Simulation summary

HSE06 on r²SCAN geometries run on amorphous InGaZnO4 of low density (4.75 g/cm³), Ga atom (bonded to 4 O; 3.90 Å from the defect) at interstitial H (charge -1; as a hydroxyl; nearest metals In at 2.5 Å, Zn at 2.7 Å, Zn at 2.7 Å, In at 3.6 Å and Ga at 3.6 Å) (remark: such values missed their lab check; a learned potential made the glass; metals trap two of the electrons, and in HSE06 such forms are almost never as stable as charge +1; the sign means little, as η is near 1) finished: quadrupole coupling C_Q of ⁷¹Ga = -21.6 MHz
HSE06 on r²SCAN geometries run on a-InGaZnO (In:Ga:Zn = 1:3:2), Ga atom (bonded to 4 O; to 5 O without the defect; 2.38 Å from the defect) at an O vacancy holding one H (charge -1; as H on metal; the missing O was bonded to 2 Ga and 2 Zn; nearest metals Ga at 1.8 Å, Zn at 2.2 Å, Ga at 2.4 Å, Zn at 3.3 Å and Ga at 3.6 Å) (remark: such values missed their lab check; a learned potential made the glass; metals trap two of the electrons, and in HSE06 such forms are almost never as stable as charge +1) finished: quadrupole coupling C_Q of ⁷¹Ga = 22.1 MHz
r2SCAN meta-GGA run on amorphous indium gallium oxide with an atomic In:Ga ratio of 1:5, Ga atom (bonded to 4 O at 1.82 to 1.89 Å) (the 4th highest in coupling of 4 such), defect-free, melt-quenched sample 4 (remark: such values missed their lab check; a learned potential made the glass) finished: quadrupole coupling C_Q of ⁷¹Ga = -11.7 MHz, field-gradient asymmetry η = 0.14
HSE06 on r²SCAN geometries run on amorphous indium gallium oxide with an atomic In:Ga ratio of 3:1, Ga atom (bonded to 4 O; 3.82 Å from the defect) at an O vacancy (charge +2; the missing O was bonded to 3 In; nearest metals In at 2.2 Å, In at 2.3 Å, In at 2.4 Å, Ga at 3.6 Å and Ga at 3.8 Å) (remark: such values missed their lab check; a learned potential made the glass; includes a lasting rearrangement of the glass) finished: quadrupole coupling C_Q of ⁷¹Ga = -15.8 MHz
r2SCAN meta-GGA run on amorphous gallium zinc oxide with an atomic Ga:Zn ratio of 1:1, Ga atom (bonded to 4 O; 3.55 Å from the defect) at interstitial H (charge -1; as H on metal; nearest metals Zn at 1.7 Å, Zn at 1.7 Å, Ga at 3.1 Å, Ga at 3.2 Å and Ga at 3.4 Å) (remark: such values missed their lab check; a learned potential made the glass; usually not the lowest form at this charge; the sign means little, as η is near 1) finished: quadrupole coupling C_Q of ⁷¹Ga = -14.1 MHz, field-gradient asymmetry η = 0.90
LAK on r²SCAN geometries run on a-InGaZnO (In:Ga:Zn = 3:2:1), Ga atom (bonded to 4 O; 3.12 Å from the defect) at interstitial H (charge -1; as H on metal; nearest metals Zn at 1.7 Å, Zn at 1.8 Å, Ga at 3.1 Å, Zn at 3.1 Å and Ga at 3.2 Å) (remark: such values missed their lab check; a learned potential made the glass; usually not the lowest form at this charge; the sign means little, as η is near 1) finished: quadrupole coupling C_Q of ⁷¹Ga = -15.9 MHz
HSE06 on r²SCAN geometries run on a-InGaZnO (In:Ga:Zn = 1:4:1), Ga atom (bonded to 5 O; 3.34 Å from the defect) at interstitial H (charge -1; as H on metal; nearest metals Ga at 1.7 Å, Zn at 1.8 Å, Ga at 2.8 Å, Ga at 3.0 Å and Ga at 3.1 Å) (remark: such values missed their lab check; a learned potential made the glass; usually not the lowest form at this charge) finished: quadrupole coupling C_Q of ⁷¹Ga = -22.5 MHz
LAK on r²SCAN geometries run on a-InGaZnO (In:Ga:Zn = 2:1:3), Ga atom (bonded to 4 O; 3.98 Å from the defect) at interstitial H (charge +1; as a hydroxyl; nearest metals Zn at 2.5 Å, Zn at 2.5 Å, Zn at 2.6 Å, In at 2.7 Å and In at 3.2 Å) (remark: such values missed their lab check; a learned potential made the glass; includes a lasting rearrangement of the glass) finished: quadrupole coupling C_Q of ⁷¹Ga = -15.6 MHz
LAK on r²SCAN geometries run on amorphous gallium zinc oxide with an atomic Ga:Zn ratio of 2:1, Ga atom (bonded to 4 O; 3.90 Å from the defect) at interstitial H (charge +1; as a hydroxyl; nearest metals Ga at 2.4 Å, Zn at 2.5 Å, Zn at 2.6 Å, Ga at 2.8 Å and Ga at 3.1 Å) (remark: such values missed their lab check; a learned potential made the glass) finished: quadrupole coupling C_Q of ⁷¹Ga = -12.1 MHz
HSE06 on r²SCAN geometries run on amorphous gallium zinc oxide with an atomic Ga:Zn ratio of 5:1, Ga atom (bonded to 4 O; 3.50 Å from the defect) at an O vacancy (charge 0; the missing O was bonded to 2 Ga and 1 Zn; nearest metals Ga at 1.6 Å, Ga at 1.7 Å, Zn at 2.6 Å, Ga at 3.0 Å and Ga at 3.3 Å) (remark: such values missed their lab check; a learned potential made the glass) finished: quadrupole coupling C_Q of ⁷¹Ga = -8.0 MHz
LAK on r²SCAN geometries run on amorphous Ga2O3, Ga atom (bonded to 5 O; 3.75 Å from the defect) at an O vacancy holding one H (charge -1; as H on metal; the missing O was bonded to 3 Ga; nearest metals Ga at 2.0 Å, Ga at 2.0 Å, Ga at 2.6 Å, Ga at 2.7 Å and Ga at 3.0 Å) (remark: such values missed their lab check; a learned potential made the glass; metals trap two of the electrons) finished: quadrupole coupling C_Q of ⁷¹Ga = 20.4 MHz
r2SCAN meta-GGA run on amorphous indium gallium oxide with an atomic In:Ga ratio of 1:2, Ga atom (bonded to 5 O; 3.36 Å from the defect) (the higher in coupling of 2 such) at an O vacancy holding one H (charge -1; as H on metal; the missing O was bonded to 2 In and 2 Ga; nearest metals In at 1.8 Å, Ga at 2.0 Å, In at 2.1 Å, Ga at 2.5 Å and Ga at 3.7 Å) (remark: such values missed their lab check; a learned potential made the glass; metals trap two of the electrons, and in HSE06 such forms are almost never as stable as charge +1) finished: quadrupole coupling C_Q of ⁷¹Ga = -10.0 MHz, field-gradient asymmetry η = 0.82
HSE06 on r²SCAN geometries run on amorphous gallium zinc oxide with an atomic Ga:Zn ratio of 1:5, Ga atom (with a share of the trapped electrons; neighbours O at 1.83, 1.88 and 1.97 Å; nearest metal Ga at 2.42 Å; 1.53 Å from the defect) at an O vacancy (charge 0; the missing O was bonded to 2 Ga and 1 Zn; nearest metals Ga at 1.3 Å, Ga at 1.5 Å, Zn at 2.6 Å, Zn at 3.1 Å and Zn at 3.1 Å) (remark: such values missed their lab check; a learned potential made the glass) finished: quadrupole coupling C_Q of ⁷¹Ga = -23.2 MHz, field-gradient asymmetry η = 0.79
r2SCAN meta-GGA run on a-InGaZnO (In:Ga:Zn = 1:1:2), Ga atom (bonded to 4 O at 1.83 to 1.86 Å), defect-free, melt-quenched sample 8 (remark: such values missed their lab check; a learned potential made the glass) finished: quadrupole coupling C_Q of ⁷¹Ga = 20.1 MHz, field-gradient asymmetry η = 0.12
HSE06 on r²SCAN geometries run on a-InGaZnO (In:Ga:Zn = 2:3:1), Ga atom (neighbours O at 1.82, 1.89 and 1.91 Å; H at 1.57 Å; nearest metal In at 2.96 Å; 1.57 Å from the defect) at an O vacancy holding one H (charge -1; as H on metal; the missing O was bonded to 2 In, 1 Ga and 1 Zn; nearest metals In at 2.1 Å, Zn at 2.1 Å, Ga at 2.3 Å, In at 2.9 Å and Ga at 3.4 Å) (remark: such values missed their lab check; a learned potential made the glass; it may ionize in a larger cell; metals trap two of the electrons, and in HSE06 such forms are almost never as stable as charge +1) finished: quadrupole coupling C_Q of ⁷¹Ga = 24.1 MHz, field-gradient asymmetry η = 0.62
r2SCAN meta-GGA run on amorphous In-Ga oxide (In:Ga = 1:1), Ga atom (bonded to 5 O; 3.80 Å from the defect) at an O vacancy (charge +2; the missing O was bonded to 1 In and 2 Ga; nearest metals Ga at 1.8 Å, Ga at 2.3 Å, In at 2.5 Å, In at 3.1 Å and In at 3.4 Å) (remark: such values missed their lab check; a learned potential made the glass) finished: quadrupole coupling C_Q of ⁷¹Ga = 13.0 MHz, field-gradient asymmetry η = 0.59
LAK on r²SCAN geometries run on a-InGaZnO (In:Ga:Zn = 1:2:1), Ga atom (bonded to 4 O; 3.70 Å from the defect) at an O vacancy holding one H (charge -1; as H on metal; the missing O was bonded to 1 In, 1 Ga and 1 Zn; nearest metals In at 1.6 Å, Zn at 1.9 Å, Ga at 2.1 Å, Ga at 3.1 Å and Ga at 3.3 Å) (remark: such values missed their lab check; a learned potential made the glass; it may ionize in a larger cell; metals trap two of the electrons, and in HSE06 such forms are almost never as stable as charge +1; includes a lasting rearrangement of the glass) finished: quadrupole coupling C_Q of ⁷¹Ga = 15.1 MHz
LAK on r²SCAN geometries run on amorphous Ga-Zn oxide (Ga:Zn = 1:2), Ga atom (neighbours O at 1.84, 1.86 and 1.87 Å; H at 1.66 Å; nearest metal Zn at 2.71 Å; 1.66 Å from the defect) at an O vacancy holding one H (charge +1; as H on metal; the missing O was bonded to 1 Ga and 2 Zn; nearest metals Ga at 1.7 Å, Zn at 1.9 Å, Zn at 3.3 Å, Zn at 3.3 Å and Ga at 3.3 Å) (remark: such values missed their lab check; a learned potential made the glass) finished: quadrupole coupling C_Q of ⁷¹Ga = -16.4 MHz, field-gradient asymmetry η = 0.82
HSE06 on r²SCAN geometries run on a-InGaZnO (In:Ga:Zn = 1:3:6), Ga atom (bonded to 4 O; 2.73 Å from the defect) at interstitial H (charge +1; as a hydroxyl; nearest metals Zn at 2.5 Å, Ga at 2.7 Å, In at 2.8 Å, Zn at 3.0 Å and Zn at 3.1 Å) (remark: such values missed their lab check; a learned potential made the glass) finished: quadrupole coupling C_Q of ⁷¹Ga = 12.9 MHz